[PET-OMAD-S (machine-learned potential)] SrSi2-type BaSi2: formation energy from the elements = -0.40 eV per atom [expt.: BaSi2 (Pnma): formation enthalpy -36.6 kcal/mol (298 K)]
[DFT (r2SCAN)] NbCoTe2 (space group Cmce, orthorhombic) (remark: doubtful: it includes the strain energy of another functional's geometry): formation energy from the elements = -0.36 eV per atom
[DFT (PBEsol)] ZrTiNi2Ge2 (space group R3m): formation energy from the elements = -0.78 eV per atom
[SevenNet-0 (machine-learned potential)] BaIr4Ge6 (space group I-42m, tetragonal): formation energy from the elements = -0.45 eV per atom
[SevenNet-0 (machine-learned potential)] TaW3Mo2N6 (space group P3m1): formation energy from the elements = -0.29 eV per atom
[DFT (PBEsol)] NaLi2Sb (space group Fm-3m, cubic): formation energy from the elements = -0.59 eV per atom
[PET-OMat-S (machine-learned potential)] InGa7 (space group I4/mmm, tetragonal) (remark: doubtful: it relaxed to a cell whose proportions differ from the given one's by over 8%): formation energy from the elements = 0.04 eV per atom
[hybrid DFT (HSE06)] La3IrPd2Sn3 (space group P-62m) (remark: doubtful: it includes the strain energy of another functional's geometry): formation energy from the elements = -1.07 eV per atom
[vdW-DF2] SrAl2As2 (space group P63/mmc, hexagonal) (remark: doubtful: it includes the strain energy of another functional's geometry): formation energy from the elements = -0.80 eV per atom
[DFT-LDA] Sr2CaAg3 (space group P-3m1, trigonal) (remark: doubtful: it includes the strain energy of another functional's geometry): formation energy from the elements = -0.24 eV per atom
[DFT (r2SCAN)] Ba2IrCuS4O2 (space group C2/m, monoclinic) (remark: doubtful: it includes the strain energy of another functional's geometry): formation energy from the elements = -1.23 eV per atom
[DFT (r2SCAN)] Ti2RuSi2 (space group P4/mbm, tetragonal): formation energy from the elements = -0.83 eV per atom
[PET-OMat-S (machine-learned potential)] CrMo2CN2 (space group P-6m2, hexagonal): formation energy from the elements = -0.42 eV per atom
[PET-OMat-S (machine-learned potential)] V3CoNi2 (space group P4/mmm): formation energy from the elements = -0.18 eV per atom
[MACE-MPA-0 (machine-learned potential)] LaBiO3 (space group Pnma, orthorhombic): formation energy from the elements = -2.47 eV per atom
[DFT-LDA] KBiSSe (space group R3m, rhombohedral) (remark: doubtful: it includes the strain energy of another functional's geometry): formation energy from the elements = -0.85 eV per atom